Q: What does PBE+U give for NaMnO2 (sodium manganese dioxide) [No. 2] (uniaxially strained by +1% along [001]) (remark: doubtful: it includes the strain energy of another functional's geometry)?
A: The energy relative to the unstrained structure is -0.181 meV/atom.